Calculated properties

crystal; symmetry; system; theory; remark; result
AlPoI; P2_1/c; -; r2SCAN+rVV10; -; average volume per atom 37.3 A^3/atom
TlLaO2; R-3m; (0001) surface; r²SCAN; may be polar; surface energy σ 0.74 J/m2
GaPdGe; F-43m; -; r²SCAN; -; average volume per atom 17.6 A^3/atom
La4Ca5Ge10; Amm2; -; r²SCAN; -; net spin moment 0.02 μB/atom
Y3SrSi4; Pmmn; -; PBEsol; -; net spin moment 0.00 μB/atom
Ti5Fe4Tl2; Cmmm; -; r²SCAN; -; formation energy from the elements -0.09 eV per atom
Cr2GeO5; C2/c; -; r²SCAN; -; "mass density 5.44 g/cm^3; energy relative to competing phases 50 meV/atom; cohesive energy of the solid 5.29 eV per atom"
Be4TeO7 (10-13); P6_3mc; -; r²SCAN; may be polar; surface energy σ 1.91 J/m2